Relaxed structures from a DFT study of the gas-phase protolysis Pt(CH3)CpF2 + HF → PtCpF3 + CH4

They can include metastable forms and fragments. Learned potentials proposed many of the starting structures.

A free molecule (5 C, 3 F, 5 H and 1 Pt atoms, singlet), relaxed in ωB97X-D3(BJ):
14
pbc="F F F"
Pt 0.852 0.325 0.381
C -0.113 -0.498 -1.36
H 0.429 -0.705 -2.283
C -0.27 -1.408 -0.238
H 0.141 -2.415 -0.168
C -0.994 -0.725 0.776
H -1.199 -1.108 1.776
C -1.274 0.617 0.323
H -1.796 1.393 0.88
C -0.749 0.727 -1.013
H -0.73 1.64 -1.609
F 2.644 -0.379 0.117
F 1.37 0.476 2.241
F 1.69 2.059 0.178

The reactants' complex (6 C, 3 F, 9 H and 1 Pt atoms, singlet), relaxed in ωB97X-D3(BJ):
19
pbc="F F F"
Pt 0.58 -0.242 -0.061
C 1.573 0.828 -1.485
H 1.219 1.868 -1.458
H 2.628 0.761 -1.197
H 1.403 0.367 -2.467
C -1.138 -1.724 0.494
H -0.964 -2.739 0.85
C -1.314 -0.593 1.28
H -1.298 -0.538 2.368
C -1.365 0.576 0.4
H -1.497 1.603 0.739
C -1.337 0.111 -0.947
H -1.403 0.726 -1.844
C -1.053 -1.298 -0.907
H -0.948 -1.959 -1.767
F 2.085 -1.478 -0.247
F 1.783 0.742 1.213
F 0.157 1.648 2.799
H 0.889 1.34 2.238
